Compound & Case & Theory & Remark & Result \\
\hline
Si(100)-(2×1), with one Cl on each dimer atom & etch step (*Ge)(*Si)SiCl2 + Cl(g) → (*Si)SiCl3 + *Ge• (Cl• breaking the Si-Ge back bond, from the Si side; once the site has reacted with 1 Cl2; Ge in place of one of the site's Si neighbours), 1.18 nm² cell & transition-state theory on RPBE//r2SCAN+rVV10 & r2SCAN+rVV10 missed its lab check on barriers; includes the strain of a crowded layer; semilocal DFT tends to lower or remove radicals' barriers & log10 of the unimolecular rate constant in s⁻¹ at 25 °C, adsorbed state to transition state 6.9; log10 of the unimolecular rate constant in s⁻¹ at 250 °C, adsorbed state to transition state 9.1 \\
a-SiO$_{2}$ slab with a surface OH concentration of 4.1 per nm² & reaction O-H* + SiHCl3 → O-SiCl3* + H2 (first ligand exchange), cell area 1.45 nm² & transition-state theory on r2SCAN+rVV10 & this method missed its lab check on barriers; one patch of a glass that a learned potential made & common logarithm of the rate coefficient in s⁻¹ for reaction from the adsorbed state at T = 300 °C 1.3; common logarithm of the rate coefficient in s⁻¹ for reaction from the adsorbed state at T = 400 °C 2.8 \\
H-terminated Si(110) except at the reaction site & reaction Si2H6(g) → Si2H5* + H* (dissociative adsorption; Si2H5 goes to the Ge atom and H to the Si atom) at two bonded surface atoms (bare Si and bare Ge), 1.25 nm² supercell & transition-state theory on HSE06-D3(BJ)//r2SCAN+rVV10 & r2SCAN+rVV10 missed its lab check on barriers & log10 of the rate coefficient in s⁻¹ for crossing the barrier out of the adsorbed state at 800 °C 10.4; log10 of the rate coefficient in s⁻¹ for crossing the barrier out of the adsorbed state at 1000 °C 10.7 \\
clean monoclinic ZrO$_{2}$(-111) surface & ligand transfer O* + NbF5 → O-NbF4* + F*, which hands F to a top Zr atom (originally bonded to 6 O), 1.33 nm² supercell & transition-state theory on rev-vdW-DF2//r2SCAN+rVV10 & not checked against measurements; a higher saddle may lie on the way & log10 of the unimolecular rate constant in s⁻¹ at 150 °C, adsorbed state to transition state 7.5; log10 of the unimolecular rate constant in s⁻¹ at 250 °C, adsorbed state to transition state 8.4; log10 of the unimolecular rate constant in s⁻¹ at 350 °C, adsorbed state to transition state 9.1 \\
amorphous HfO2 with 6.7 F per nm² & ligand transfer F* + HCl → Cl* + HF, which hands Cl to a top Hf atom (originally bonded to 5 F and 1 O), 1.19 nm² cell & transition-state theory on r2SCAN+rVV10 & this method missed its lab check on barriers; a lower path may exist; a more strongly bound state lies off this path; one patch of a glass that a learned potential made; the barrier may be largely the molecule's release from another site; the products lie above the transition state; the surface is metastable, as it has a lower form & log10 of the unimolecular rate constant in s⁻¹ at 150 °C, adsorbed state to transition state 5.4; log10 of the unimolecular rate constant in s⁻¹ at 250 °C, adsorbed state to transition state 6.9; log10 of the unimolecular rate constant in s⁻¹ at 350 °C, adsorbed state to transition state 7.9 \\
4H-SiC(0001), with one OH on each top Si atom & etch step (*C)3Si(OH) + HF(g) + HF(g) → (*C)2SiF(OH) + *CH + HF(g) (HF breaking the Si-C back bond, with a second HF as the proton's relay), 0.98 nm² cell & transition-state theory on HSE06-D3(BJ)//r2SCAN+rVV10 & r2SCAN+rVV10 missed its lab check on barriers; on the hexagonally stacked one of this polytype's two terraces & common logarithm of the rate coefficient in s⁻¹ for crossing the barrier from the adsorbed state at 25 °C -46.8; common logarithm of the rate coefficient in s⁻¹ for crossing the barrier from the adsorbed state at 250 °C -21.3; common logarithm of the rate coefficient in s⁻¹ for crossing the barrier from the adsorbed state at 600 °C -7.8 \\
amorphous Si3N4 with 4.3 NH2 and 4.3 NH per nm² & etch step (*N)3SiF + HF(g) + H2O(g) → (*N)2SiF2 + *NH + H2O(g) (HF breaking the Si-N back bond, with H2O as the proton's relay), one Si at the site coordinated before the step to F at 1.59 Å and N at 1.73, 1.76 and 1.78 Å, 1.16 nm² simulation cell & transition-state theory on ωB97M-V//r2SCAN+rVV10 & r2SCAN+rVV10 missed its lab check on barriers; its edge-sharing tetrahedra may be unusually reactive; one patch of a glass that a learned potential made; one site of one small amorphous model; the surface is metastable, as it has a lower form & log10 of the unimolecular rate constant in s⁻¹ at 25 °C, adsorbed state to transition state -7.8; log10 of the unimolecular rate constant in s⁻¹ at 250 °C, adsorbed state to transition state 1.1; log10 of the unimolecular rate constant in s⁻¹ at 600 °C, adsorbed state to transition state 5.9 \\
(100)-oriented MgO with a clean surface & ligand transfer O* + SF4 → O-SF3* + F*, which hands F to a top Mg atom (originally bonded to 5 O), 1.41 nm² supercell & transition-state theory on RPBE//r2SCAN+rVV10 & not checked against measurements & log10 of the unimolecular rate constant in s⁻¹ at 150 °C, adsorbed state to transition state 6.6; log10 of the unimolecular rate constant in s⁻¹ at 250 °C, adsorbed state to transition state 7.9; log10 of the unimolecular rate constant in s⁻¹ at 350 °C, adsorbed state to transition state 8.7 \\
Cl-passivated Si(001)-(2×1) with +3.0% biaxial in-plane strain & reaction Sn (second layer) + Si (top layer) → Sn (top layer) + Si (second layer) (direct exchange between the top two layers; the two bonded atoms swap places directly, with no adatom or vacancy to help), 2.51 nm² supercell & transition-state theory on rev-vdW-DF2//r2SCAN+rVV10 & not checked against measurements & decadic logarithm of the kinetic constant for passing over the barrier, k in s⁻¹, at 400 °C -9.1; decadic logarithm of the kinetic constant for passing over the barrier, k in s⁻¹, at 600 °C -3.9; decadic logarithm of the kinetic constant for passing over the barrier, k in s⁻¹, at 800 °C -0.7; decadic logarithm of the kinetic constant for passing over the barrier, k in s⁻¹, at 1000 °C 1.6 \\
Ru(0001) + 1.0 F nm⁻² (terrace) & etch step *RuO + *F → RuOF(g) (the Ru is an adatom, and takes F from the terrace), 1.01 nm² supercell & transition-state theory on RPBE//r2SCAN+rVV10 & not checked against measurements; a higher saddle may lie on the way; the products lie above the transition state; the saddle may be that of another motion & decimal logarithm of the rate constant for surmounting the barrier (s⁻¹) at T = 25 °C 8.0; decimal logarithm of the rate constant for surmounting the barrier (s⁻¹) at T = 250 °C 10.2; decimal logarithm of the rate constant for surmounting the barrier (s⁻¹) at T = 600 °C 11.4 \\
bare GaSb(110) surface & reaction Te (adatom) + Sb (top layer) → Te (top layer) + Sb (adatom) (an adatom's exchange into the top layer), 1.58 nm² supercell & transition-state theory on HSE06-D3(BJ)//r2SCAN+rVV10 & not checked against measurements; a spin crossing wasn't calculated; a structure isn't fully relaxed; its electronic state is in doubt & log10 of the rate coefficient in s⁻¹ for the barrier crossing out of an intermediate at 400 °C 5.8; log10 of the rate coefficient in s⁻¹ for the barrier crossing out of an intermediate at 550 °C 7.1; log10 of the rate coefficient in s⁻¹ for the barrier crossing out of an intermediate at 700 °C 7.9 \\
H/Ge(100)-(2×1) with H-Ge-Ge-H dimers & etch step (*Ge)2(*GeH)GeH + HF(g) + H2O(g) → (*Ge)(*GeH)GeHF + *GeH + H2O(g) (HF breaking the Ge-Ge back bond, with H2O as the proton's relay), cell area 1.28 nm² & transition-state theory on rev-vdW-DF2//r2SCAN+rVV10 & r2SCAN+rVV10 missed its lab check on barriers & common logarithm of the rate coefficient in s⁻¹ for crossing the barrier from the adsorbed state at 25 °C -13.9; common logarithm of the rate coefficient in s⁻¹ for crossing the barrier from the adsorbed state at 250 °C -2.8; common logarithm of the rate coefficient in s⁻¹ for crossing the barrier from the adsorbed state at 600 °C 3.0 \\
bare InN(10-10) surface & reaction Ga (adatom) + In (top layer) → Ga (top layer) + In (adatom) (an adatom's exchange into the top layer), 1.61 nm² supercell & transition-state theory on RPBE//r2SCAN+rVV10 & not checked against measurements & decadic logarithm of the kinetic constant for passing over the barrier, k in s⁻¹, at 400 °C 3.2; decadic logarithm of the kinetic constant for passing over the barrier, k in s⁻¹, at 550 °C 4.8; decadic logarithm of the kinetic constant for passing over the barrier, k in s⁻¹, at 700 °C 5.9 \\